Simulation summary

We ran LDA on HfTiGe2 (space group Amm2) and found that its formation energy is -0.54 eV per atom.

When substitutional P on the Se site (P_Se) in a sheet of molybdenum diselenide (7.14% P) is calculated with GGA-PBEsol, the net spin moment of the cell is 1 μB and the largest spin moment on one atom is 0.212 μB.

When a film, in (001) orientation, of manganese monoboride (about 8 Å thick, with Co for the outermost Mn) is calculated with GGA-PBE, the work function is 4.98 eV.

When a (100) slab of tetragonal rutile vanadium dioxide (6.8 Å film) is calculated with GGA-PBEsol, the density of states within about 0.2 eV of the Fermi level is 0.427 states/eV per atom, the spin polarisation near the Fermi level is 77.14 % and the largest spin moment on one atom is 1.057 μB.